Computed values

LiCuInGaO$_{4}$ (P3m1, no. 156) was studied in revPBE+D3(BJ)+U (remark: doubtful: the cell and its end members may not have kept one structure), where its excess enthalpy over a mechanical mixture of P$\bar{3}$m1 Cu$_{2}$InGaO$_{4}$ and P$\bar{3}$m1 Li$_{2}$InGaO$_{4}$ equals 0.153 meV atom⁻¹.